compound & functional & B$_{0}$ [GPa] & expt. \\
\hline
cubic titanium carbide & MEAM (force field) & 243 & bulk modulus 242 GPa (rock-salt) \\